Computed values

When GaInSSe (No. 187) is calculated with PBE+D3(BJ), the mean atomic volume is 25 Å³/atom. We ran rev-vdW-DF2 on Mo2SSe2Te (No. 6) (-2% strain applied along the [010] axis) and found that its mean atomic volume is 21 Å³/atom. We ran DFT-PBE on AlRuLa2O6 (No. 148) (-1% strain applied along the [0001] axis) and found that its mean atomic volume is 12 Å³/atom. When TiWO4 (Cmmm) (+1.2% biaxial strain in the (001) plane) is calculated with DFT-PBE, the mean atomic volume is 11 Å³/atom. When Ni4Dy3YSb4 (No. 215) (under 12 GPa) is calculated with DFT-PBEsol, the mean atomic volume is 19 Å³/atom. We ran DFT (r2SCAN) on MgZr2As3Cl (P4/mmm) and found that its mean atomic volume is 22 Å³/atom. We ran PET-OMat-S (machine-learned potential) on GeGa2Te4 (No. 119) and found that its mean atomic volume is 29 Å³/atom. When In3AlSb2P2 (No. 35) (under 3 GPa) is calculated with PET-MAD-S 1.6 (machine-learned potential), the mean atomic volume is 27 Å³/atom.